Calculated properties

| Compound | Symmetry | Case | Theory | Remark | Result |
|---|---|---|---|---|---|
| monoclinic NbAs$_{2}$(100) surface | C2/m | 4.1 Å thick | revPBE | - | work function 4.91 eV |
| Sb2WO6 | P-1 | Cl substituting for O (site 12 of 12), 1 in 24 | mBJ | doubtful | net spin moment of the cell 0.111 μB; largest spin moment on one atom 0.040 μB |